First-principles data

| Formula | Space group | Method | Result |
|---|---|---|---|
| tetragonal BaSrBi | P4/nmm | r2SCAN+rVV10 | G-modulus 18.2 GPa; modulus of elasticity in tension 44.4 GPa; transverse contraction ratio 0.22; calculated density 5.74 g/cc; bulk modulus 26.5 GPa; universal anisotropic index 0.49 |
| orthorhombic AgNiF3 | Pnma | r2SCAN+U | n(Ag 4d) per atom summed over filled states 10; normalized first moment of the occupied Ag 4d projected density of states about the VBM -0.49 eV; n(Ni 3d) per atom summed over filled states 8.1; normalized first moment of the occupied Ni 3d projected density of states about the VBM -2.49 eV; n(F 2p) per atom summed over filled states 5.7; normalized first moment of the occupied F 2p projected density of states about the VBM -3.90 eV |
| cubic Fr2OsCl6 | Fm-3m | HSE06 hybrid DFT | calculated energy gap 1.60 eV |
| hexagonal ThPdPH | P-6m2 | HSE06 hybrid DFT | calculated energy gap 0.00 eV |
| Sc2Ir5GaSi2 | P4/mbm | r2SCAN meta-GGA | G-modulus 104 GPa; modulus of elasticity in tension 269 GPa; transverse contraction ratio 0.30; calculated density 12.9 g/cc; bulk modulus 221 GPa; universal anisotropic index 0.11 |
| triclinic RbZnBP2O8 | P-1 | r2SCAN + SOC | valence-band spin splitting Δv 0.00 meV; k-linear spin-splitting coefficient of the valence band 0.00 eV Å; CB spin splitting 0.00 meV; conduction-band spin-splitting coefficient α 0.00 eV Å |
| NiPd8Ag2 | C2/m | r2SCAN meta-GGA | E_f -0.01 eV/atom |
| trigonal Li6HfTi2N6 | P-3 | r2SCAN meta-GGA | Vzz(Li) -0.088 ×10²¹ V/m²; EFG asymmetry parameter η at the Li site 0.98; magnitude of e²qQ/h at the Li site 0.085 MHz; highest zero-field quadrupole resonance frequency of the Li nuclei 0.049 MHz; Vzz(Hf) 5.87 ×10²¹ V/m²; EFG asymmetry parameter η at the Hf site 0.00 |